Calculated properties

crystal	space group	case	theory	remark	result
(010) Pd3NiZn2 surface	#65	slab thickness = 12.7 Å	DFT-HSE06	doubtful	work function 4.45 eV
RbGaPH	#156	-	DFT-PBEsol	-	mean electron effective mass 0.14 m_e
Sr4SiGeO8	#65	-	MACE-MPA-0 (machine-learned potential)	-	formation energy -2.76 eV/atom
Sr2CaPt6PdB2	#2	V_Pt^{0}, 36-atom simulation cell, with respect to the elemental phases	DFT-HSE06	doubtful: it includes the strain energy of another functional's geometry	formation energy 2.55 eV
(100) FePtNi2 surface	#119	slab thickness = 3.6 Å	r2SCAN+rVV10	-	net magnetic moment 1.33 μB/atom
CeNiB4	I4/mmm	neutral Ni-on-B antisite (3-fold site), 24-atom cell, from the pure elements	WC	doubtful: it includes the strain energy of another functional's geometry	formation energy 1.55 eV
Ba3Au2Zn2As4	#164	V_Ba^{0} (next to 6 As and 6 Au), 33-atom simulation cell, with respect to the elemental phases	DFT-HSE06	doubtful: it includes the strain energy of another functional's geometry	formation energy 3.52 eV
Sc2AlSi2	P4/mbm	(100) surface, 13.1 Å film	BLYP	-	density of states within about 0.2 eV of the Fermi level 0.492 states/eV per atom
NbRh3	Pm-3m	(311) surface, 7.0 Å film	vdW-DF3-opt1	doubtful: it includes the strain energy of another functional's geometry	surface energy 3.11 J/m2
TiSnSi2O8	#47	-	revTPSS	-	calculated band gap 1.37 eV
Mo4BSi	#124	-	DFT-HSE06	doubtful: it includes the strain energy of another functional's geometry	formation energy -0.30 eV/atom
Sc5PtAu4	P4/mmm	(101) surface, 9.9 Å film	DFT-HSE06	-	calculated band gap 0.00 eV
Ca2RhPt3Si4	#21	Hf_Ca, sublattice concentration 1/6	AM05	doubtful: it includes the strain energy of another functional's geometry	substitution energy 0.53 eV
Mg3Au2Zn4	C2/m	-	DFT-PBEsol	without LO-TO splitting	highest zone-center phonon frequency 270 cm-1
CoPt3	R-3m	(11-20) surface, 13.6 Å film	DFT-PBEsol	-	surface energy 2.38 J/m2
(11-20) BaSrTe2 surface	#160	slab thickness = 4.7 Å	DFT-r2SCAN	-	calculated smallest direct gap 2.327 eV